Simulation summary

crystal & symmetry & case & functional & result \\
\hline
Hg$_{2}$ZnSe$_{3}$ & Cc, No. 9 & Fe interstitial defect & r²SCAN+rVV10, against HSE06's band edges & min(E$_{T}$ − E$_{V}$, E$_{C}$ − E$_{T}$) for the deepest defect level 0.21 eV \\
BaAg$_{2}$GeS$_{4}$ & I$\bar{4}$2m, No. 121 & (211) slab & r²SCAN+rVV10 & surface energy σ 0.62 J m⁻² \\
Ca4Pd3Cu & Pmm2 & interstitial Be & r²SCAN & E$_{b}$ of one added Be atom -1.01 eV; relaxation volume Ω$_{rel}$ of an interstitial beryllium atom 7.6 Å^3; change in total magnetic moment of the cell on adding one Be atom 0.00 μB \\
Ti$_{3}$SiN & Cmcm, No. 63 & - & r²SCAN & formation energy from the elements -1.29 eV/atom \\
LuRhGe & Pnma & (101) surface & r²SCAN+rVV10 & surface energy σ 1.65 J m⁻² \\
Sr$_{2}$AgZn & Amm2, No. 38 & - & r²SCAN & total magnetic moment per atom 0.00 Bohr magnetons per atom \\
ordered Sb$_{2}$Te$_{1.5}$S$_{1.5}$ & Pmc2$_{1}$, No. 26 & - & r²SCAN+rVV10 & theoretical density 5.58 g/cc; formation energy with respect to competing phases 44 meV/atom; cohesive energy 2.97 eV/atom \\
tetragonal perovskite SrHfO$_{3}$ & - & - & r²SCAN (on a learned potential's structures, which DFT didn't relax again where its forces were small, with any size correction from that potential's own relaxations) & 3D percolation barrier for vacancy-mediated O migration 0.70 eV \\
HfTeO$_{5}$ & Cc, No. 9 & - & r²SCAN & B$_{0}$ 118 GPa \\
K$_{2}$Cu$_{5}$Te$_{5}$ & Cmcm, No. 63 & - & r²SCAN+rVV10 & B$_{0}$ 31 GPa \\
NpCo2Si2 & I4/mmm & - & r²SCAN & total magnetic moment per atom 0.00 Bohr magnetons per atom \\
Cd$_{2}$Zn$_{2}$TeSe$_{3}$ & C2, No. 5 & - & G0W0 with spin-orbit coupling & theoretical E$_{g}$ 1.79 eV \\
Ga$_{11}$Si$_{36}$C$_{36}$BiN$_{12}$ & Cm, No. 8 & - & HSE & theoretical E$_{g}$ 1.78 eV \\
AgZn18W17N36 & P-6m2 & (111) surface & r²SCAN & surface energy σ 1.75 J m⁻² \\
LaPm2Si4 & Immm & - & r²SCAN & shear modulus 62 GPa; E-modulus 150 GPa \\
W$_{5}$Ge$_{3}$ & I4/mcm, No. 140 & - & r²SCAN & theoretical E$_{g}$ 0.00 eV \\
MgIn3 & Pm-3m & - & r²SCAN & atomic volume 24.3 Å^3/atom \\
BiAsO$_{4}$ & C2/c, No. 15 & - & r²SCAN & theoretical direct band gap 1.17 eV \\
Nb$_{2}$C & Pnma, No. 62 & (001) slab & r²SCAN+rVV10 & surface energy σ 3.53 J m⁻² \\
Sc$_{3}$Sb$_{2}$Se & C2/m, No. 12 & (131) slab & r²SCAN & surface energy σ 0.51 J m⁻² \\
Ti$_{2}$NiAl & I4/mmm, No. 139 & - & r²SCAN & atomic volume 14.6 Å^3/atom \\
CaB4 & P4/mbm & (211) surface & LDA & workfunction 4.31 eV \\
YZr$_{5}$N$_{4}$ & C2/m, No. 12 & - & GGA-PBEsol & B$_{0}$ 180 GPa \\
NaFeMo$_{2}$O$_{8}$ & C2/c, No. 15 & - & r²SCAN+U & maximum local magnetic moment 4.02 μB; magnetization 0.00 T; energy advantage of parallel spin alignment over the best alternative arrangement -4 meV per magnetic atom \\